DFT results

rutile TiO₂ with 2 Ga_Ti and 1 V_O per 12-f.u. cell, lowest arrangement found, stress-free, space group Pmm2, the ideal rutile cell's axes a ≤ b
functional: DFT-LDA
remark: the same calculation in r2SCAN+rVV10 missed its lab check; the cell is polar, so this may be a frozen ferroelectric's response; undoped rutile TiO2 comes out much too soft
polar soft-mode frequency ω_SM along a: 66 cm⁻¹
frequency of the soft mode polarized along b: 66 cm⁻¹
soft-mode frequency along the c axis: 66 cm⁻¹
fraction of the a-axis ionic permittivity due to the soft mode: 0.22
b-axis soft-mode contribution normalized to the b-axis ionic dielectric constant: 0.22
soft-mode share of the c-axis lattice permittivity: 0.68

rutile-type TiO₂, (001) film strained 25% of the way to the lattice of SnO2, space group I212121, the ideal rutile cell's axes a ≤ b
functional: r2SCAN+rVV10
remark: this method missed its lab check; its symmetry isn't settled; r2SCAN+rVV10 missed a lab check of how strain shifts anatase's soft mode; undoped rutile TiO2 comes out much too soft
polar soft-mode frequency ω_SM along a: 112 cm⁻¹
frequency of the soft mode polarized along b: 112 cm⁻¹
soft-mode frequency along the c axis: 105 cm⁻¹
fraction of the a-axis ionic permittivity due to the soft mode: 0.50
b-axis soft-mode contribution normalized to the b-axis ionic dielectric constant: 0.50
soft-mode share of the c-axis lattice permittivity: 1

rutile TiO₂ with 2 Y_Ti and 1 V_O per 8-f.u. cell, lowest arrangement found, (110) film clamped to the lattice of SnO2, space group Imm2, the ideal rutile cell's axes a ≤ b
functional: DFT (PBEsol)
remark: the same calculation in r2SCAN+rVV10 missed its lab check; for one orientation of the dopants; r2SCAN+rVV10 missed a lab check of how strain shifts anatase's soft mode; undoped rutile TiO2 comes out much too soft
polar soft-mode frequency ω_SM along a: 85 cm⁻¹
frequency of the soft mode polarized along b: 85 cm⁻¹
soft-mode frequency along the c axis: 80 cm⁻¹
fraction of the a-axis ionic permittivity due to the soft mode: 0.10
b-axis soft-mode contribution normalized to the b-axis ionic dielectric constant: 0.10
soft-mode share of the c-axis lattice permittivity: 0.44

Bi-doped, O-deficient anatase TiO₂ (2 Bi_Ti + 1 V_O in 12 f.u.), energetically preferred among sampled configurations, mechanically free, P1 structure, axes a ≤ b of the anatase parent cell
functional: r2SCAN+rVV10
remark: this method missed its lab check; the anatase cell is partly reconstructed
polar soft-mode frequency ω_SM along a: 266 cm⁻¹
frequency of the soft mode polarized along b: 465 cm⁻¹
soft-mode frequency along the c axis: 272 cm⁻¹
fraction of the a-axis ionic permittivity due to the soft mode: 0.13
b-axis soft-mode contribution normalized to the b-axis ionic dielectric constant: 0.14
soft-mode share of the c-axis lattice permittivity: 0.10

perovskite SrTiO₃ with 3 Sr replaced by Ba in a supercell of 4 formula units, lowest arrangement found, (111) film at -2% biaxial strain, space group Pm, pseudocubic axes a ≤ b ≤ c
functional: r2SCAN+rVV10
remark: this method missed its lab check; functionals disagree on how polar it is; for one orientation of the dopants; the cell is polar, so this may be a frozen ferroelectric's response; r2SCAN+rVV10 missed a lab check of how strain shifts anatase's soft mode; omits the quantum motion that keeps real SrTiO3 non-polar
polar soft-mode frequency ω_SM along a: 156 cm⁻¹
frequency of the soft mode polarized along b: 160 cm⁻¹
soft-mode frequency along the c axis: 160 cm⁻¹
fraction of the a-axis ionic permittivity due to the soft mode: 0.15
b-axis soft-mode contribution normalized to the b-axis ionic dielectric constant: 0.14
soft-mode share of the c-axis lattice permittivity: 0.14

Sr₅Ti₄O₁₃ (Ruddlesden-Popper), (001) film at -0.5% biaxial strain, space group Ccce, the ideal Ruddlesden-Popper cell's axes a ≤ b
functional: r2SCAN+rVV10
remark: this method missed its lab check; r2SCAN+rVV10 missed a lab check of how strain shifts anatase's soft mode
polar soft-mode frequency ω_SM along a: 68 cm⁻¹
frequency of the soft mode polarized along b: 68 cm⁻¹
soft-mode frequency along the c axis: 178 cm⁻¹
fraction of the a-axis ionic permittivity due to the soft mode: 0.12
b-axis soft-mode contribution normalized to the b-axis ionic dielectric constant: 0.12
soft-mode share of the c-axis lattice permittivity: 0.16

anatase TiO₂ supercell of 8 formula units with 1 Y substituting for Ti and 1 F for O, energetically preferred among sampled configurations, mechanically free, P1 structure, axes a ≤ b of the anatase parent cell
functional: DFT (PBEsol)
remark: the same calculation in r2SCAN+rVV10 missed its lab check; functionals give different space groups; the cell is polar, so this may be a frozen ferroelectric's response
polar soft-mode frequency ω_SM along a: 128 cm⁻¹
frequency of the soft mode polarized along b: 28 cm⁻¹
soft-mode frequency along the c axis: 255 cm⁻¹
fraction of the a-axis ionic permittivity due to the soft mode: 0.16
b-axis soft-mode contribution normalized to the b-axis ionic dielectric constant: 0.66
soft-mode share of the c-axis lattice permittivity: 0.11

rutile TiO₂ with 2 Sc_Ti and 1 V_O per 8-f.u. cell, stress-free Imm2 phase, lowest-energy configuration sampled, parent rutile axes ordered a ≤ b
functional: DFT (PBEsol)
remark: the same calculation in r2SCAN+rVV10 missed its lab check; undoped rutile TiO2 comes out much too soft
polar soft-mode frequency ω_SM along a: 216 cm⁻¹
frequency of the soft mode polarized along b: 216 cm⁻¹
soft-mode frequency along the c axis: 258 cm⁻¹
fraction of the a-axis ionic permittivity due to the soft mode: 0.50
b-axis soft-mode contribution normalized to the b-axis ionic dielectric constant: 0.50
soft-mode share of the c-axis lattice permittivity: 0.31

rutile TiO2 with 1 Al for Ti and 1 F for O in 8 formula units, lowest arrangement found, (101) film clamped to the lattice of IrO2, space group P1, the ideal rutile cell's axes
functional: DFT (PBEsol)
remark: the same calculation in r2SCAN+rVV10 missed its lab check; for one orientation of the dopants; r2SCAN+rVV10 missed a lab check of how strain shifts anatase's soft mode; undoped rutile TiO2 comes out much too soft
polar soft-mode frequency ω_SM along a: 95 cm⁻¹
frequency of the soft mode polarized along b: 110 cm⁻¹
soft-mode frequency along the c axis: 107 cm⁻¹
fraction of the a-axis ionic permittivity due to the soft mode: 0.15
b-axis soft-mode contribution normalized to the b-axis ionic dielectric constant: 0.10
soft-mode share of the c-axis lattice permittivity: 0.64

rutile TiO₂ supercell (8 formula units) with 1 Al substituting for Ti and 1 F for O, minimum-energy arrangement among those tried, (110) film, biaxial in-plane strain = +2%, P1, ideal rutile coordinate system with a ≤ b
functional: DFT-LDA
remark: the same calculation in r2SCAN+rVV10 missed its lab check; the cell is polar, so this may be a frozen ferroelectric's response; r2SCAN+rVV10 missed a lab check of how strain shifts anatase's soft mode; undoped rutile TiO2 comes out much too soft
polar soft-mode frequency ω_SM along a: 54 cm⁻¹
frequency of the soft mode polarized along b: 54 cm⁻¹
soft-mode frequency along the c axis: 54 cm⁻¹
fraction of the a-axis ionic permittivity due to the soft mode: 0.49
b-axis soft-mode contribution normalized to the b-axis ionic dielectric constant: 0.41
soft-mode share of the c-axis lattice permittivity: 0.37

perovskite SrTiO3 with 4 Ca for Sr in 8 formula units, one quasi-random cell, (110) film at +2% biaxial strain, space group P1, pseudocubic axes a ≤ b
functional: r2SCAN+rVV10
remark: this method missed its lab check; the perovskite cell's tilts and polarity may come from its cation order; for one orientation of the dopants; the cell is polar, so this may be a frozen ferroelectric's response; r2SCAN+rVV10 missed a lab check of how strain shifts anatase's soft mode; omits the quantum motion that keeps real SrTiO3 non-polar
polar soft-mode frequency ω_SM along a: 53 cm⁻¹
frequency of the soft mode polarized along b: 87 cm⁻¹
soft-mode frequency along the c axis: 64 cm⁻¹
fraction of the a-axis ionic permittivity due to the soft mode: 0.15
b-axis soft-mode contribution normalized to the b-axis ionic dielectric constant: 0.20
soft-mode share of the c-axis lattice permittivity: 0.17

anatase TiO₂ supercell of 16 formula units with 1 Ti replaced by Ba and 2 H added interstitially, energetically preferred among sampled configurations, mechanically free, C2 structure, axes a ≤ b of the anatase parent cell
functional: r2SCAN+rVV10
remark: this method missed its lab check
polar soft-mode frequency ω_SM along a: 258 cm⁻¹
frequency of the soft mode polarized along b: 258 cm⁻¹
soft-mode frequency along the c axis: 337 cm⁻¹
fraction of the a-axis ionic permittivity due to the soft mode: 0.24
b-axis soft-mode contribution normalized to the b-axis ionic dielectric constant: 0.24
soft-mode share of the c-axis lattice permittivity: 0.15